DFT results

| compound | case | method | remark | quadrupole coupling constant C_Q of ¹¹⁵In [MHz] | EFG asymmetry parameter η |
|---|---|---|---|---|---|
| non-crystalline InGaZnO₄ formed by cooling at 3 kelvin per picosecond | In atom (bonded to 6 O; 3.15 Å from the defect) at interstitial H (charge -1; as a hydroxyl; nearest metals Ga at 2.4 Å, Ga at 2.4 Å, Zn at 2.5 Å, In at 3.1 Å and In at 3.2 Å) | DFT-r2SCAN | such values missed their lab check, which had only other elements; a learned potential made the glass; metals trap two of the electrons, and in HSE06 such forms are almost never as stable as charge +1; includes a lasting rearrangement of the glass | 261 | 0.40 |